DFT results

According to DFT (r2SCAN), the tetragonal Hf₄N₃ (100) surface [I4/mmm] (d_slab = 6.7 Å) has an average nearest-neighbor distance ⟨dNN⟩ of 2.199 Å, a geometric slab thickness excluding atomic radii of 4.844 Å and a smallest interatomic separation of 2.133 Å.
At the WC level, a neutral S-on-W antisite in WS3 [P4/ncc] (32-atom cell) (remark: doubtful) shows a total magnetization of the cell of 0.185 μB and a largest local spin magnetic moment μ_spin of 0.083 μB.
According to DFT-PBE, the (10-10) surface of RuCo [P-3m1] (4.6 Å film) has an average nearest-neighbor distance ⟨dNN⟩ of 2.473 Å, a geometric slab thickness excluding atomic radii of 2.919 Å and a smallest interatomic separation of 2.405 Å.
At the DFT-PBEsol level, a neutral Ti interstitial (Tiᵢ) in trigonal K₂TiF₆ [P-3] (27-atom supercell) (remark: doubtful: the moment doesn't fit the electron count, so bands are partly filled on this k-mesh) shows a total magnetization of the cell of 1.726 μB and a largest local spin magnetic moment μ_spin of 0.574 μB.
At the DFT-PBE level, neutral antisite Ge on the Mg sublattice (Ge_Mg) (site 1 of 2) in rhombohedral Mg₂TiGeO₆ [R3] (40-atom supercell) shows a mean outward NN displacement Δr around the defect of 0.104 Å and a maximum host-atom displacement of 0.153 Å.
At the DFT (r2SCAN) level, orthorhombic Pb₃CdSn₂Se₆ [Cmmm] shows a D(E) averaged from about 0.4 eV below to about 0.4 eV above EF of 0.048 states/eV per atom.
According to MACE-MPA-0 (machine-learned potential), a N dopant on a C site (N_C) in rhombohedral ordered Hf₀.₅Zr₀.₅C [R-3m] (site fraction 1/14) has a substitution energy E_sub of -2.1 eV.
According to DFT-PBEsol, a neutral Cu interstitial in Cu2As [P4/nmm] (24-atom cell, Cu-rich) has an energy of formation of 1.0 eV.